Computed values

Q: What does PBEsol give for LiLaSb2 (space group P4/nmm) (-2.25% biaxial strain in the (001) plane, other dimensions held)?
A: The energy relative to the unstrained cell is 12.93 meV/atom and the mean in-plane stress, positive in tension is -3.849 GPa.

Task: estimate the PBE result for NiGeC (space group F-43m).
Answer: density of states within about 0.2 eV of the Fermi level 0.410 states/eV per atom and mean Fermi velocity 5.495 10⁵ m/s

Q: What does MACE-MPA-0 (machine-learned potential) give for SrRuO₃ (space group No. 63)?
A: The energy relative to the I4/mcm structure is 27.16 meV/atom.

Task: estimate the LDA result for Cd₂MgMoO₆ (space group No. 87) (remark: doubtful: it includes the strain energy of another functional's geometry).
Answer: formation energy -1.95 eV/atom

Task: estimate the PET-MAD-S 1.6 (machine-learned potential) result for InGaAlP₃ (space group No. 8) (+1% uniaxial deformation along [010]).
Answer: volume 22.1 Å³/atom

Q: What does PBEsol give for InBSb₂ (space group No. 156)?
A: The density of states within about 0.2 eV of the Fermi level is 0.260 states/eV per atom and the mean Fermi velocity is 4.917 10⁵ m/s.

Q: What does LDA give for CoAg (space group No. 156) (biaxially strained by -1% in the (0001) plane)?
A: The density of states within about 0.2 eV of the Fermi level is 0.612 states/eV per atom, the mean Fermi velocity is 4.564 10⁵ m/s, the spin polarisation near the Fermi level is -47.48 % and the largest spin moment on one atom is 1.632 μB.

Q: What does LAK give for Ag₂CuNbO₄ (space group No. 187) (remark: doubtful)?
A: The density of states within about 0.2 eV of the Fermi level is 0.231 states/eV per atom.

Q: What does LDA give for W3MoS2Se6 (space group P3m1) (+1.6% biaxial strain in the (0001) plane, other dimensions held) (remark: doubtful: the gap is so narrow that the bands may be inverted)?
A: The mean electron effective mass is 0.69 m_e.

Task: estimate the PBE result for Tm₃Fe₁₃C₂ (space group No. 191).
Answer: volume 12.9 Å³/atom

Q: What does PET-MAD-S 1.6+D3(BJ) (machine-learned potential) give for ZnBAlS₄ (space group No. 82)?
A: The volume is 18.4 Å³/atom.

Q: What does r²SCAN give for a nanosheet of ordered Hf₀.₅Zr₀.₅Si₀.₅Ge₀.₅Te₄ (remark: doubtful)?
A: The ionization energy is 4.99 eV.

Q: What does PET-MAD-S 1.6 (machine-learned potential) give for Al₂AsN (space group No. 123) (remark: without LO-TO splitting)?
A: The highest zone-center phonon frequency is 512 cm-1.

Task: estimate the PBEsol result for CoZrN₂Cl (space group No. 22) ((001)-plane biaxial strain: +3.6%, cell clamped out of plane).
Answer: density of states within about 0.4 eV of the Fermi level 0.574 states/eV per atom, largest spin moment on one atom 1.871 μB and mean in-plane stress, positive in tension 7.302 GPa

Task: estimate the r²SCAN result for Th3B2C3 (space group P2/m) (-1% uniaxial strain along [001]).
Answer: density of states within about 0.2 eV of the Fermi level 0.315 states/eV per atom, energy relative to the unstrained cell 1.723 meV/atom and uniaxial stress, positive in tension -3.461 GPa

Q: What does r2SCAN+D4 give for cinnabar-type CdTe (remark: doubtful: it includes the strain energy of another functional's geometry)?
A: The formation energy is -0.45 eV/atom.
As measured, CdTe (F-43m) has a formation enthalpy of -102 kJ/mol (298 K).

Task: estimate the GW (G0W0@PBE) result for rutile TiO₂ (space group No. 136).
Answer: computed smallest direct gap 3.267 eV
Experimentally, it has a smallest direct gap of 3.2 eV (rutile).

Task: estimate the PBE+D3(BJ) result for ordered AlTe₀.₂₅Se₀.₂₅S₀.₅ (space group No. 156) (remark: without LO-TO splitting).
Answer: highest zone-center phonon frequency 467 cm-1

Q: What does PET-OMAD-S (machine-learned potential) give for HfTiB2 (space group Pmn21)?
A: The volume is 11.6 Å³/atom.

Q: What does PET-OMat-S (machine-learned potential) give for MnAu₂ (space group No. 139)?
A: The lowest optical phonon at the zone centre (negative if imaginary) is 101.2 cm⁻¹.

Q: What does PBE give for MoCo₂ (space group No. 227)?
A: The density is 9.739 g/cm³, the mean distance to the nearest neighbour is 2.480 Å, the lattice constant a is 6.632 Å and the mean distance from the Mo site to its 16 nearest neighbours is 2.780 Å.

Task: estimate the PBEsol result for ScInN2 (space group R-3m) (at 6 GPa) (remark: without LO-TO splitting).
Answer: highest zone-center phonon frequency 603 cm-1

Q: What does PBEsol give for AgSn8Sb (space group C222)?
A: The computed band gap is 0.00 eV.

Task: estimate the PET-OMat-S (machine-learned potential) result for PdCoB2 (space group I-4m2).
Answer: elastic constant C44 94.58 GPa, Poisson's ratio (Hill average) 0.357, longitudinal speed of sound in a polycrystal 6.280 km/s, transverse speed of sound in a polycrystal 2.958 km/s and elastic Debye temperature 472.7 K

Task: estimate the r²SCAN result for PbCdSeTe (space group R3m) (-1.6% uniaxial strain along [0001]).
Answer: volume 28.5 Å³/atom

Task: estimate the r²SCAN result for rock salt MgSe (space group No. 225).
Answer: formation energy -1.46 eV/atom
Measurements on it find a formation enthalpy of -272 kJ/mol (NaCl type (B1), 298 K).

Q: What does PBE give for DyTiFe₅Co₆ (space group No. 44)?
A: The formation energy is -0.13 eV/atom.

Q: What does PBE give for MgNi₄S₈ (space group No. 166) (remark: doubtful)?
A: The density of states within about 0.4 eV of the Fermi level is 0.496 states/eV per atom.

Q: What does r²SCAN give for NbMn₂Al (space group No. 225) (with the lattice vectors of VMn₂Al)?
A: The net magnetic moment is 0.50 μB/atom.

Task: estimate the SevenNet-l3i5 (machine-learned potential) result for ordered Sc₀.₂₅Ga₀.₂₅Al₀.₅N (space group No. 111).
Answer: lowest optical phonon at the zone centre (negative if imaginary) 181.7 cm⁻¹

Task: estimate the PBE result for LaBiAl₂O₆ (space group No. 123).
Answer: density 7.538 g/cm³, mean distance to the nearest neighbour 2.054 Å, lattice constant a 3.801 Å, lattice constant c 7.591 Å and mean distance from the Bi site to its 12 nearest neighbours 2.689 Å

Task: estimate the r²SCAN result for Rb₆ClBr₅ (space group No. 12).
Answer: density 3.811 g/cm³, mean distance to the nearest neighbour 3.519 Å, lattice constant a 11.61 Å, lattice constant b 8.197 Å, lattice constant c 9.155 Å and β of the conventional cell 108.5 °